DFT results

crystal & space group & system & theory & remark & result \\
\hline
wurtzite ZnO & P63mc & N on O's site, net spin 1 μB at charge 0 and 0 μB at charge -1 & HISS & this level is far from its measurements; such values missed their lab check & relaxation energy (charge 0, from the geometry of charge -1) 0.84 eV; Huang Rhys factor (charge 0, from the geometry of charge -1) 24; effective phonon energy (charge 0, along the 0/-1 configuration coordinate) 30 meV; relaxation energy (charge -1, from the geometry of charge 0) 1.00 eV; Huang Rhys factor (charge -1, from the geometry of charge 0) 23; effective phonon energy (charge -1, along the 0/-1 configuration coordinate) 39 meV \\
Cs$_{3}$Cu$_{8}$Se$_{6}$ & C2/m & r2SCAN-relaxed structure, b < c < a & GGA-PBEsol & - & product ρλ of resistivity and mean free path (constant mean free path, from the conductivity's mean over directions) 57.6 ×10⁻¹⁶ Ω m² \\
TiTaN2 & I41/amd & an ordered alloy & r²SCAN & - & mean Bader charge of Ti 1.74 e; mean Bader charge of Ta 2.06 e; mean Bader charge of N -1.90 e \\
(101)-oriented alpha-cristobalite SiO$_{2}$ with 4.9 surface NH$_{2}$ sites per nm² & - & band of the rock of NH2 bonded to Si (one mode per cell) at the reacting site before the step N-H* + SiMe3(NMe2) → N-SiMe3* + HNMe2, 1.6 nm² supercell & rev-vdW-DF2 & such values missed their lab check in r2SCAN+rVV10; one of several forms of this termination & harmonic wavenumber 907 cm-1 \\
SiF$_{2}$ on a Si(100)-(2×1) slab whose dimer atoms each carry one Cl & - & molecular adsorbate, areal density 0.85 nm⁻² & r²SCAN+rVV10 & at best metastable, as a reacted form is lower in r2SCAN+rVV10 & net Bader charge on the adsorbate -0.01 e; vacuum level shift on adsorption 0.22 eV \\
alpha-Al$_{2}$O$_{3}$ & - & defect pair of a Mg dopant on an Al site and the Al vacancy, charge -1, spin 1/2, about C1 symmetry, nucleus: Al with 6 O at 1.82 to 2.03 Å, 1.86 Å from the atom with the most spin & r²SCAN on HSE06 geometries & the ground state is unsure & quadrupole coupling eQVzz/h of ²⁷Al -1.57 MHz; net spin on the atom (in its Voronoi cell) -0.005 electrons \\
(2×2)-O_hcp/Ru(0001) at θ_O = 0.25 & - & surface Ru atom (bonded to 9 Ru, and to S of the adsorbate; 1.2 Å below the adsorbate-free surface's top heavy atom) beside intact adsorbed H2S, surface coverage 0.99 nm⁻² & r²SCAN on r²SCAN+rVV10 geometries & - & Bader charge of Ru (ground state) 0.04 e; Bader charge of Ru (with the core hole, counting its charge) -0.26 e \\
La$_{7}$Ir$_{3}$ & P6$_{3}$mc & r2SCAN-optimized geometry & LAK + Boltzmann transport with a constant mean free path & the same calculation in r2SCAN missed its lab check & apparent carrier density from the size of the mean Hall coefficient at 295 K 1.87 ×10²² cm⁻³; Hall mobility at 295 K per nm of mean free path 1.18 cm²/(V s) \\